Calculated properties

M'-LuTaO4 in P2/c
functional: AM05
reciprocal of the direction-averaged inverse hole effective mass: 1.944 m_0

BaO in P4/nmm
functional: LDA (VWN)
reciprocal of the direction-averaged inverse hole effective mass: 1.586 m_0

YScInN3 in P3m1, -3% uniaxial strain along [0001], other dimensions held
functional: PBEsol
reciprocal of the direction-averaged inverse hole effective mass: 0.575 m_0
E(ε) − E(0): 12.81 meV/atom
longitudinal stress in uniaxial tension (+) or compression (−): -10.64 GPa

MgO in Fm-3m
functional: PBEsol
reciprocal of the direction-averaged inverse hole effective mass: 0.842 m_0

monoclinic Ag1 Cu1 F4 Na1 in Pc, +2.25% shear strain between [010] and [001]
functional: PBEsol+U
remark: doubtful
reciprocal of the direction-averaged inverse hole effective mass: 4.956 m_0

GeZr2O6 in Immm
functional: LDA
remark: doubtful
reciprocal of the direction-averaged inverse hole effective mass: 1.086 m_0

Ge2Sc2Se5 in P-3m1
functional: LDA
reciprocal of the direction-averaged inverse hole effective mass: 1.038 m_0

monoclinic Mg3 Pb1 Se2 Te2 in Pm, on the lattice of PbCd3Se2Te2
functional: PBE
remark: doubtful
reciprocal of the direction-averaged inverse hole effective mass: 1.750 m_0

orthorhombic Al1 Ga1 In1 P3 in Imm2
functional: r²SCAN
reciprocal of the direction-averaged inverse hole effective mass: 0.265 m_0

ordered InSe₀.₅S₀.₅, two-dimensional (2D) nanosheet
functional: PBE+D3(BJ)
remark: doubtful
reciprocal of the direction-averaged inverse hole effective mass: 3.524 m_0

antifluorite Mg2Ge in Fm-3m
functional: GLLB-SC
reciprocal of the direction-averaged inverse hole effective mass: 0.209 m_0
measured: hole mass = 0.31 m_e (CaF2 type, single value for the two degenerate upper valence bands)

CdZnIn4O8 in F-43m, +1.5% uniaxial strain along [001], other dimensions held
functional: PBE
remark: doubtful
reciprocal of the direction-averaged inverse hole effective mass: 2.804 m_0

ZrTi3O8 in C222, -3% uniaxial strain along [001]
functional: GFN1-xTB (tight binding)
remark: doubtful
reciprocal of the direction-averaged inverse hole effective mass: 3.670 m_0

monoclinic La1 O7 Sc1 Si2 in C2
functional: revPBE
remark: doubtful
reciprocal of the direction-averaged inverse hole effective mass: 2.024 m_0

triclinic Al1 Ga2 O6 Sc1 in P1
functional: LDA
reciprocal of the direction-averaged inverse hole effective mass: 3.783 m_0

rhombohedral sodium metaniobate in R3c
functional: AM05
remark: doubtful
reciprocal of the direction-averaged inverse hole effective mass: 2.795 m_0